[PET-OMat-S (machine-learned potential)] MgPb2SSe2 (P3m1), (11-20) surface, 6.1 Å film: surface energy = 0.44 J/m2
[r2SCAN] F6 Ir1 Na1 Rb1 (No. 149), neutral H interstitial, 27-atom cell: largest shift of a host atom = 0.983 Å
[r2SCAN] AlB2-type molybdenum diboride, (11-20)-oriented surface, 4.5 Å film: work function = 5.22 eV
[r2SCAN] Al1 Ga5 N2 P4 (No. 8), neutral N vacancy (site 1 of 2), 36-atom cell, from the pure elements: formation energy = 2.30 eV